Calculated properties

## monoclinic ZrO$_2$, diffusion of interstitial Ni, path: the lowest for long-range travel within one plane, charge 0
HSE06 results
remark: not checked against measurements
lowest principal value of the saddle's elastic dipole less the ground state's orientation average (positive if it expands the crystal): 0.4 eV
middle principal value of the saddle's elastic dipole less the ground state's orientation average (positive if it expands the crystal): 13.3 eV
highest principal value of the saddle's elastic dipole less the ground state's orientation average (positive if it expands the crystal): 14.7 eV

## 4H-SiC (space group P63mc), N migration by the interstitial mechanism, path: the lowest for long-range travel within one plane, charge 0
PBEsol results
remark: a rival form or path lies close; the supercell may bias an open shell's anisotropy; not checked against measurements
lowest principal value of the saddle's elastic dipole less the ground state's orientation average (positive if it expands the crystal): -8.5 eV
middle principal value of the saddle's elastic dipole less the ground state's orientation average (positive if it expands the crystal): -6.1 eV
highest principal value of the saddle's elastic dipole less the ground state's orientation average (positive if it expands the crystal): 10.3 eV

## wurtzite ZnO (space group P63mc), C migration by the interstitial mechanism, path: the lowest for long-range travel within one plane, charge +2
HSE06 results
remark: a rival form or path lies close; not checked against measurements
lowest principal value of the saddle's elastic dipole less the ground state's orientation average (positive if it expands the crystal): -7.6 eV
middle principal value of the saddle's elastic dipole less the ground state's orientation average (positive if it expands the crystal): -0.6 eV
highest principal value of the saddle's elastic dipole less the ground state's orientation average (positive if it expands the crystal): 1.0 eV

## cubic Sc2O3 (space group Ia-3), Li migration by the interstitial mechanism, path: the lowest for long-range travel, charge +1
HSE06 results
remark: a rival form or path lies close; not checked against measurements
lowest principal value of the saddle's elastic dipole less the ground state's orientation average (positive if it expands the crystal): -4.6 eV
middle principal value of the saddle's elastic dipole less the ground state's orientation average (positive if it expands the crystal): 1.5 eV
highest principal value of the saddle's elastic dipole less the ground state's orientation average (positive if it expands the crystal): 3.1 eV

## Al, diffusion of interstitial O, path: the lowest for long-range travel
RPBE results
remark: the same calculation in PBEsol missed its lab check
lowest principal value of the saddle's elastic dipole less the ground state's orientation average (positive if it expands the crystal): -1.0 eV
middle principal value of the saddle's elastic dipole less the ground state's orientation average (positive if it expands the crystal): 1.6 eV
highest principal value of the saddle's elastic dipole less the ground state's orientation average (positive if it expands the crystal): 3.0 eV

## wurtzite AlN (space group P63mc), Zr migration by the interstitial mechanism, path: the lowest for long-range travel within one plane, charge +2
PBEsol results
remark: not checked against measurements
lowest principal value of the saddle's elastic dipole less the ground state's orientation average (positive if it expands the crystal): -7.8 eV
middle principal value of the saddle's elastic dipole less the ground state's orientation average (positive if it expands the crystal): -4.1 eV
highest principal value of the saddle's elastic dipole less the ground state's orientation average (positive if it expands the crystal): 1.5 eV

## argutite (GeO$_2$), diffusion of interstitial N, path: the lowest for long-range travel, charge -1
HSE06 results
remark: not checked against measurements
lowest principal value of the saddle's elastic dipole less the ground state's orientation average (positive if it expands the crystal): -8.8 eV
middle principal value of the saddle's elastic dipole less the ground state's orientation average (positive if it expands the crystal): -7.0 eV
highest principal value of the saddle's elastic dipole less the ground state's orientation average (positive if it expands the crystal): 10.6 eV

## β-Si$_3$N$_4$, diffusion of interstitial C, path: the lowest for long-range travel along one line, charge -2
HSE06 results
remark: not checked against measurements
lowest principal value of the saddle's elastic dipole less the ground state's orientation average (positive if it expands the crystal): -16.9 eV
middle principal value of the saddle's elastic dipole less the ground state's orientation average (positive if it expands the crystal): -2.1 eV
highest principal value of the saddle's elastic dipole less the ground state's orientation average (positive if it expands the crystal): 10.5 eV